DFT results

Calculations on HAuO2 in No. 62 (pressurized to 10 GPa) with revPBE+D3(BJ) (remark: doubtful: it includes the strain energy of another functional's geometry) yield a H − H(Pmn21) of -65.81 meV atom⁻¹.